DFT results

Within r²SCAN+U, the nickel iron tin oxide NiFeSnO₄ in Imma is found to have a per-atom electron population of the occupied Sn(5p) states of 0.9, a tin 5p band centre (filled states only, valence band top at zero) of -5.68 eV, a per-atom electron population of the occupied O(2p) states of 5.1 and an oxygen 2p band centre (filled states only, valence band top at zero) of -4.21 eV.
intermetallic CaSc₃In₄ in R3̄m was studied in r2SCAN meta-GGA (remark: metallic, and in good metals electrons carry most of the heat), where its Pugh's ratio B/G equals 2.70, its longitudinal speed of sound equals 4.03 km/s, its transverse elastic wave velocity vt equals 2.01 km/s, its Debye velocity equals 2.25 km/s, its characteristic Debye temperature Θ equals 234 K and its minimum phonon thermal conductivity equals 0.54 W/mK.